Calculated properties

amorphous SiO2 on an amorphous InGaZnO4 substrate (structural model 2), O atom (bonded to 1 H at 0.97 Å, 2 Ga at 1.87 to 2.27 Å and 1 Zn at 2.17 Å; bonded to the added H; 5.0 Å into the amorphous InGaZnO4 from the interface) at interstitial H (charge +1; 5.0 Å into the amorphous InGaZnO4 from the interface) in a stack
functional: HSE06 ΔSCF
remark: atoms' shifts narrowly missed their lab check; one small model of the interface; includes a wider rearrangement of the stack
change in the same atom's O 1s binding energy on introducing the defect: 1.74 eV

SiBr adsorbed on Si-terminated TiSi(210) (axes b < c < a)
functional: optB88-vdW//rev-vdW-DF2
remark: the same calculation in rev-vdW-DF2 missed its lab check; some starts fell apart, so it may be short-lived
formation energy referenced to gas-phase SiH4, HBr and H2: -1.27 eV

an isolated pair of neutral Al and Rb atoms, lowest electronic state found, classical scattering by the repulsive part of the potential, by centre-of-mass energy
functional: scalar-relativistic CCSD(T)
remark: not checked against measurements
transport cross section at 100 eV: 3.93 Å²
transport cross section at 300 eV: 2.12 Å²
transport cross section at 1000 eV: 1.02 Å²
transport cross section at 3000 eV: 0.466 Å²

a-Ga-Zn-O (Ga:Zn = 1:5) containing an F_i defect, site of a threefold-coordinated fluoride anion at charge -1, F–Zn distances of 2.02, 2.04 and 2.37 Å, Fermi energy at the conduction band edge, with respect to ½F2
functional: HISS
remark: a learned potential made the glass; not checked against measurements; one site in one model; includes a lasting rearrangement of the glass
ΔE_f (charge -1): -4.27 eV

2H-WS2, K interstitial, Δμ_i = 0 for all elements, relative to the elemental phases
functional: r2SCAN+rVV10 with HSE06 band edges
remark: a lower state may be missing; not converged with the cell's size; not checked against measurements
defect formation energy E^f for a mid-gap Fermi level: 1.17 eV
ground-state defect charge for E_F − E_V = E_g/2: 1 e

hydroxylated (-111) surface of monoclinic HfO2 with 2.3 terminal and 2.3 bridging OH groups per nm², S atom (bonded to 3 O and C) of intact adsorbed MeSO3H, surface coverage 0.76 nm⁻²
functional: r2SCAN on r2SCAN+rVV10 geometries
remark: at best metastable, as a reacted form is lower
atoms-in-molecules (AIM) charge on S in the ground state: 3.14 e
Bader charge on S in the core-hole state, including the charge of the hole: 2.25 e
ΔN_Bader of the adsorbate (core-hole state minus ground state, overestimates charge transfer): 0.17

bare Ru(0001) versus methylated amorphous SiO2 (SiOCH model) with 2.8 Si-CH3 per nm² and 1.4 OH per nm², initial uptake of tricarbonyl(trimethylenemethane)ruthenium after the inhibitor pentanenitrile (100 Pa; a full layer wherever it stays), p_precursor = 10 Pa
functional: transition-state theory on r2SCAN+rVV10 (no better than guessing on published processes)
remark: this method missed its lab check on sticking probabilities; first steps on ideal surfaces, not a film's selectivity; one patch of a glass that a learned potential made; the limits are for a further step that takes 1 s or no time; the slab may have a lower form; this approach missed its lab check on selectivity; uptake on Ru(0001) is rough; uptake on SiOCH may be too low
minimum log10 ratio of the uptake rate on Ru(0001) to that on SiOCH at 250 °C: 1.7
minimum log10 ratio of the uptake rate on Ru(0001) to that on SiOCH at 350 °C: 1.1
log10(uptake rate on Ru(0001) / uptake rate on SiOCH) at 250 °C, upper limit: 5.0
log10(uptake rate on Ru(0001) / uptake rate on SiOCH) at 350 °C, upper limit: 6.3

amorphous phase of InGaZnO4 (3 K/ps quench), Zn atom (bonded to 4 O; 3.73 Å from the defect) at an O vacancy holding one H (charge -1; as H on metal; the missing O was bonded to 1 In, 1 Ga and 2 Zn; nearest metals Ga at 1.2 Å, Ga at 1.7 Å, Ga at 2.8 Å, Zn at 3.0 Å and In at 3.3 Å)
functional: DFT-r2SCAN
remark: not checked against measurements; a learned potential made the glass; it may ionize in a larger cell; metals trap two of the electrons, and in HSE06 such forms are almost never as stable as charge +1; without the cell's charged background, about 0.2 eV higher per unit of positive charge; with the core hole its sign may differ
Zn 1s XPS binding energy shift (initial-state approximation) referenced to the mean of all Zn sites in the defect-free film: 0.00 eV
initial-state zinc 1s core-electron binding energy minus that of the same atom without the defect: -0.16 eV

the reaction Al(CH3)2* + TaCl5* → Al(CH3)2Cl* + TaCl4* on Al-terminated Al3Ta(110)
functional: harmonic transition-state theory on rev-vdW-DF2
remark: this method missed its lab check on barriers; the program warned about an electronic state
log₁₀(k_−1/s⁻¹), reverse step, per site with θ = 1 for each reacting adsorbate, T = 300 °C: 0.4

wurtzite-structure GaN with 25% of its cation sites occupied by B, unstressed, one Ga36B12N48 SQS, uniform polarity inversion across the flat-layer hexagonal state
functional: r2SCAN+rVV10
transition-state volume per cation: 21.25 Å^3
c/a ratio in the transition-state geometry: 1.716
theoretical bandgap (at the transition state): 2.53 eV

P21/c Hf0.5Zr0.5O2 co-doped with 6.25% Gd and 6.25% Ga on the cation sublattice, charge-compensated by vacancies on 3.12% of O sites, zero pressure, one Hf14Zr14Gd2Ga2O62 SQS
functional: r2SCAN+rVV10
remark: not checked against measurements
tr(ε_∞)/3: 4.61

diamond cubic Si (Fd-3m), Os interstitial, μ_tot(q = +1) = 1 μB, μ_tot(q = 0) = 2 μB
functional: DFT-HSE06
remark: such values missed their lab check
reorganization energy in charge state +1, from the optimized geometry of charge state 0: 0.02 eV
S_HR in charge state +1, from the geometry of charge state 0: 1.0
effective vibrational energy ħΩ of the charge +1 state along the +1/0 configuration coordinate: 22 meV
reorganization energy in charge state 0, from the optimized geometry of charge state +1: 0.02 eV
S_HR in charge state 0, from the geometry of charge state +1: 1.0
effective vibrational energy ħΩ of the charge 0 state along the +1/0 configuration coordinate: 22 meV